Calculated properties

At the MACE-MPA-0 (machine-learned potential) level, NbMnCoAl (F-43m) (-0.5% biaxial strain in the (001) plane) (remark: without LO-TO splitting) shows a highest phonon wavenumber at q = 0 (without LO–TO splitting) of 328 cm^-1. At the PET-OMat-S (machine-learned potential) level, BaPb7Zn4S12 (Pm) (remark: without LO-TO splitting) shows a highest phonon wavenumber at q = 0 (without LO–TO splitting) of 302 cm^-1. At the SevenNet-0 (machine-learned potential) level, Fe4PtNi3 (C2/m) (remark: without LO-TO splitting) shows a highest phonon wavenumber at q = 0 (without LO–TO splitting) of 249 cm^-1. According to DFT (PBEsol), ordered Hg0.5Zn0.5O (R3m) (remark: without LO-TO splitting) has a highest phonon wavenumber at q = 0 (without LO–TO splitting) of 560 cm^-1. At the DFT (PBE) level, Cs2O (R-3m) (remark: without LO-TO splitting) shows a highest phonon wavenumber at q = 0 (without LO–TO splitting) of 272 cm^-1. According to DFT (PBE), ScInO3 (R3c) (-1.5% biaxial strain in the (0001) plane) (remark: without LO-TO splitting) has a highest phonon wavenumber at q = 0 (without LO–TO splitting) of 625 cm^-1. According to PET-MAD-S 1.6 (machine-learned potential), spinel MgAl2S4 (remark: without LO-TO splitting) has a highest phonon wavenumber at q = 0 (without LO–TO splitting) of 428 cm^-1. According to PBEsol+D3(BJ), Na2LiF3 (P-3m1) (-1% biaxial strain in the (0001) plane) (remark: without LO-TO splitting) has a highest phonon wavenumber at q = 0 (without LO–TO splitting) of 531 cm^-1. At the DFT (PBEsol) level, CuZnO2 (P-4m2) (remark: without LO-TO splitting) shows a highest phonon wavenumber at q = 0 (without LO–TO splitting) of 514 cm^-1. According to DFT (PBE), InF3 (Pm-3m) (-3% biaxial strain in the (110) plane, other dimensions held) (remark: without LO-TO splitting) has a highest phonon wavenumber at q = 0 (without LO–TO splitting) of 633 cm^-1. At the DFT (PBEsol) level, ordered Sn0.25Ge0.375Si0.375 (P3m1) (at 4 GPa) (remark: without LO-TO splitting) shows a highest phonon wavenumber at q = 0 (without LO–TO splitting) of 432 cm^-1. At the DFT (r2SCAN) level, LaRuSi (P4/nmm) (-4.5% biaxial strain in the (001) plane) (remark: without LO-TO splitting) shows a highest phonon wavenumber at q = 0 (without LO–TO splitting) of 391 cm^-1. At the SevenNet-0+D3(BJ) (machine-learned potential) level, InAsO4 (P3_121) (remark: without LO-TO splitting) shows a highest phonon wavenumber at q = 0 (without LO–TO splitting) of 843 cm^-1. At the PET-OMat-S (machine-learned potential) level, ZnSiN2 (P3m1) (remark: without LO-TO splitting) shows a highest phonon wavenumber at q = 0 (without LO–TO splitting) of 974 cm^-1. At the MACE-MPA-0 (machine-learned potential) level, Bi2PbSnO6 (R-3) (remark: without LO-TO splitting) shows a highest phonon wavenumber at q = 0 (without LO–TO splitting) of 559 cm^-1. At the PBE+D3(BJ) level, KRbSn2I6 (P4/mmm) (remark: without LO-TO splitting) shows a highest phonon wavenumber at q = 0 (without LO–TO splitting) of 121 cm^-1.